DFT results

We ran r²SCAN+rVV10 on the band of the Si-O stretch of OH bonded to Si (mixed with the bend of OH bonded to Si; motion of the slab's own bonds; 10 modes per cell) at the reacting site before the step O-H* + MoOCl4 → O-MoOCl3* + HCl on OH-terminated α-cristobalite SiO2(101) with 4.9 single Si-OH groups per nm² (in-plane cell area of 1.6 nm²) (remark: such values missed their lab check in r2SCAN+rVV10) and found that its harmonic wavenumber of the band's lowest mode is 889 cm-1, its harmonic wavenumber of the band's highest mode is 958 cm-1, its harmonic wavenumber (as seen by a field normal to the surface) is 936 cm-1 and its harmonic wavenumber (as seen by a field parallel to the surface) is 912 cm-1.
When the band of the bend of OH bonded to two Hf (the 3rd highest in wavenumber of 5 such; 2 modes per cell) at the reacting site before the step O-H* + RuCp2 → O-Ru(C5H5)* + CpH on hydroxyl-terminated monoclinic HfO2(-111) with 2.3 terminal and 2.3 bridged OH per nm² (in-plane cell area of 1.3 nm²) is calculated with r²SCAN+rVV10 (remark: such values missed their lab check in r2SCAN+rVV10), the harmonic wavenumber of the band's lowest mode is 824 cm-1 and the harmonic wavenumber of the band's highest mode is 838 cm-1.